Computed values

Crystal	System	Functional	Remark	Result
aqueous-phase attack of the OH⁻ ion that cleaves the Si–N bond of Si(NHSiH3)2(OH)-NHSiH3 (a cluster representing silicon nitride)	3 further explicit waters, etchant at 1 mol/L, associative path	DLPNO-CCSD(T)/CBS//B3LYP-D4 plus ωB97M-V/SMD solvation	this method missed its lab check; ωB97M-V's Si-N barriers are far below those from measured etch rates	log10 k (Eyring, per bond, k in s⁻¹, 25 °C, 1 M etchant) 1.9
initially bare amorphous-phase Al2O3 with 5.4 × 10¹⁴ S atoms/cm² incorporated in place of O	reaction O(surface) + 1/2 S2(g) → S(surface) + 1/2 O2(g), 1.11 nm² cell	r2SCAN+rVV10	not checked against measurements; a rebuilt layer, which a real surface needn't reach; one patch of a glass that a learned potential made	mean energy of reaction for building up this coverage from zero 2.24 eV